Simulation summary

HSE06-D3(BJ)//r2SCAN+rVV10 predicts that the reaction NH2* → NH2(g) (desorption of a radical) at a surface Si atom at a step's edge on otherwise H-terminated 4H-SiC(000-1) with bilayer steps (neighbouring Si site occupied by H, cell area 2.62 nm²) (remark: not checked against measurements) has a desorption energy of 4.56 eV. rev-vdW-DF2//r2SCAN+rVV10 predicts that the reaction H* → H(g) (desorption of a radical) at a surface As atom on otherwise clean GaAs(001)-c(4×4)β (a neighbouring As bears nothing, the dimer is the middle one of its block, 1.28 nm² cell) (remark: not checked against measurements; includes a rearrangement of the surface; the surface rearranged as it relaxed) has a desorption energy of 1.71 eV.